When a two-dimensional structure of germanium(II) sulfide is calculated with PBE, the lowest optical phonon at the zone centre (negative if imaginary) is 86.99 cm⁻¹.

We ran PET-OMat-S (machine-learned potential) on SrAg2BiP in I4mm, no. 107 and found that its bulk modulus is 48 GPa.

We ran PBE on W3MoO12 in Amm2, no. 38 (+1.2% axial strain in the [010] direction) and found that its computed smallest direct gap is 0.346 eV.

We ran PBEsol on GaAlAsSb in R3m, no. 160 and found that its lattice constant a is 4.189 Å, its lattice constant c is 20.52 Å, its density is 4.688 g/cm³, its mean distance to the nearest neighbour is 2.516 Å, its shortest distance from Sb to its first shell of neighbours is 2.611 Å and its longest distance from Sb to its first shell of neighbours is 2.644 Å.

We ran PBEsol on ZrHfO4 in P21/c, no. 14 (remark: doubtful) and found that its hole mass (harmonic mean over directions) is 2.112 m_e.

We ran PBEsol on Li8TiO6 in R-3, no. 148 (at a pressure of 9 GPa) and found that its hole mass (harmonic mean over directions) is 1.171 m_e.

We ran LDA on SnCdTe2 in R-3m, no. 166 (at a pressure of 3 GPa) and found that its density of states within about 0.2 eV of the Fermi level is 0.291 states/eV per atom and its mean Fermi velocity is 7.633 10⁵ m/s.

When AuCuIn2Sn4 in P-3m1, no. 164 is calculated with PET-OMat-S (machine-learned potential), the formation energy is -0.01 eV per atom.

When Ga3PAsSb in P3m1, no. 156 is calculated with PBEsol (remark: doubtful: the k-mesh, or the interpolation on it, may be too coarse), the longitudinal speed of sound in a polycrystal is 4.731 km/s, the transverse speed of sound in a polycrystal is 2.683 km/s and the elastic Debye temperature is 309.2 K.

We ran r²SCAN+rVV10 on a two-dimensional structure of NbMoSe2Te2 (in-plane strain: +3%, biaxial) (remark: doubtful) and found that its work function is 5.08 eV.

When HfZrSi2O8 in C222 (+1% uniaxial strain along [100]) is calculated with LDA, the volume is 11.1 Å³ per atom.

We ran PBE on thallous chloride in Fm-3m, no. 225 and found that its Poisson's ratio (Hill average) is 0.329, its longitudinal speed of sound in a polycrystal is 2.199 km/s, its transverse speed of sound in a polycrystal is 1.109 km/s and its elastic Debye temperature is 113.5 K. Experimentally, TlCl (CsCl type, Pm-3m) has a Poisson's ratio of 0.33 (300 K, Hill average from single-crystal constants, ultrasonic pulse), a longitudinal speed of sound of 2.271 km/s (298 K, Hill average from single-crystal constants, ultrasonic pulse) and a transverse speed of sound of 1.159 km/s (298 K, Hill average from single-crystal constants, ultrasonic pulse). Experimentally, TlCl (Pm-3m) has a Debye temperature of 125 K.